Formula  Space group  System  Functional  Remark  Surface energy per unit area [J/m2]  experiment
cristobalite silica  P4₁2₁2, no. 92  (1 0 0) face, 7.6-Å-thick slab  r2SCAN meta-GGA  doubtful: it includes the strain energy of another functional's geometry  0.62  SiO2 (phase not stated): mean surface energy = 0.2577 J/m² (powder, filler surface in air, sum of dispersion and polar components, gravimetric wetting measurement)
CoNiB₂  C2/m, no. 12  (1 0 0) face, 10.8-Å-thick slab  PW91  doubtful: it includes the strain energy of another functional's geometry  2.31  -
rock-salt titanium nitride  Fm3̄m, no. 225  (0 0 1) face, 12.6-Å-thick slab  PW91  doubtful: it includes the strain energy of another functional's geometry  1.18  -
AlGaMgO₄  R3m, no. 160  (112̄0) face, 4.8-Å-thick slab  BLYP  doubtful: it includes the strain energy of another functional's geometry  0.73  -